Computed values

## InGa2AsSb2 in P3m1
PET-MAD-S 1.6 (machine-learned potential) results
formation energy: -0.3 eV/atom

## VS2, 2D form, two layers, turned 180°, S over V
LDA results
magnetic moment: 0.1 μB/atom

## MnBi2Te4, sheet, two layers, turned 180°, Te over Te
PBE+rVV10L+U results
electron affinity: 4.0 eV

## SnS2, sheet, two layers, parallel, S over Sn
r²SCAN+D3(BJ) results
binding energy of the two layers: 0.257 J/m²

## Cd2AsI, 2D form, two layers, parallel, I over a hollow
revPBE+D3(BJ)+SOC results
electron affinity: 3.9 eV

## Y2HfTiC8 in Pmmm, 1 + 1 superlattice
MS2 results
density of states within about 0.4 eV of the Fermi level: 0.217 states/eV per atom

## tetragonal Cu2AgCo in I4/mmm
EAM (force field) results
remark: not the ground state
bulk modulus: 123 GPa

## Th2SiGeTe2 in P4/nmm, 2 + 2 superlattice
r2SCAN results
density: 8.344 g/cm³
mean distance to the nearest neighbour: 3.088 Å
lattice constant a: 4.203 Å
lattice constant c: 36.95 Å
mean distance from Si to its 8 nearest neighbours: 3.014 Å
mean distance from Ge to its 8 nearest neighbours: 3.031 Å

## trigonal ZnCdSSe in P3m1
PBEsol results
formation energy: -0.6 eV/atom

## HfSSe, 2D form, two layers, parallel, S over Se
PBE0@PBE results
computed smallest direct gap: 3.188 eV

## orthorhombic AlGaIn2As2P2 in Pmm2, 2 + 2 superlattice
PBE results
computed band gap: 0.5 eV

## Pb2Sn2Se2TeS in P4/mmm, 3 + 3 superlattice
SevenNet-l3i5 (machine-learned potential) results
formation energy: -0.4 eV/atom

## hexagonal PbSnTa2S4 in P-6m2, 2 + 2 superlattice
RPBE results
remark: doubtful
density of states within about 0.4 eV of the Fermi level: 0.313 states/eV per atom

## Cu2CoSn in Cmcm
LDA results
remark: doubtful
largest spin moment on one atom: 0.288 μB

## NbSSe, 2D form, two layers, parallel, Se over a hollow
PBE+D3(BJ) results
lattice constant a: 3.364 Å
mean distance to the nearest neighbour: 2.507 Å
height between the outermost atoms: 9.312 Å
spacing of the two layers' centres: 6.066 Å

## trigonal HgCuLi2Sb2 in P3m1, 4 + 4 superlattice
SevenNet-0 (machine-learned potential) results
formation energy: -0.3 eV/atom